Computed values

formula, symmetry, functional, energy above the convex hull [meV atom⁻¹], E_coh [eV atom⁻¹], crystallographic density Dx [g cm⁻³], formation energy with SOC [eV atom⁻¹]
AuS2Y, No. 15, r2SCAN+rVV10, 65, 5.05, 5.95, -1.461